Compound  Space group  Functional  net magnetic moment μ [μB/atom]
gadolinium platinum chromium oxide GdPtCrO6  P-31c, no. 163  DFT-r2SCAN  0.89
NiSeO3·2H2O  P21/c, no. 14  r2SCAN+U  0.00
L12 Ti3Al  Pm-3m  DFT-r2SCAN  0.00
intermetallic Pd5Pt4  I4/mmm, no. 139  DFT-r2SCAN  0.00
titanium ruthenium antimonide Ti6RuSb2  P-62m, no. 189  DFT-r2SCAN  0.00
manganese iron silicide Mn3Fe2Si3  P63/mcm, no. 193  DFT-r2SCAN  1.61
potassium copper chloride KCu4Cl7  Pmn21, no. 31  r2SCAN+U+rVV10  0.17
strontium gadolinium molybdenum oxide Sr2GdMoO6  P21/c, no. 14  r2SCAN+U  0.00
rubidium cerium fluoride Rb3CeF6  P21/c, no. 14  r2SCAN+U  0.10
intermetallic FePd6Ga  P4/mmm, no. 123  DFT-r2SCAN  0.59
hafnium cobalt boride Hf2Co21B6  Fm-3m, no. 225  DFT-r2SCAN  0.95
intermetallic Mn2RhZn  F-43m, no. 216  DFT-r2SCAN  0.00
intermetallic CrNi5Rh2  I4/mmm, no. 139  DFT-r2SCAN  0.06
copper iron indium selenide Cu2FeInSe4  I-42m, no. 121  DFT-r2SCAN  0.00
diuranium oxide phosphate  Cmce, no. 64  r2SCAN+U  0.00
Cs2LiMnC6N6  Fm-3m, no. 225  DFT-r2SCAN  0.00
sodium uranium oxide Na3U4O12  R-3, no. 148  r2SCAN+U  0.00
cubic Laves phase Rh2Sr  -  DFT-r2SCAN  0.17
NaFePO4F  C2/c, no. 15  r2SCAN+U  0.00
Ga2PtIrCo2Mn2  P-4m2, no. 115  DFT-r2SCAN  1.19
GdMoO4  I41/amd  r2SCAN+U  0.00
chromium iridium iodide CrIrI6  C2, no. 5  r2SCAN+U+rVV10  0.38
intermetallic Ti5GaSn3  P63/mcm, no. 193  DFT-r2SCAN  0.00
francium cerium cadmium telluride FrCeCdTe3  Cmcm, no. 63  r2SCAN+rVV10  0.00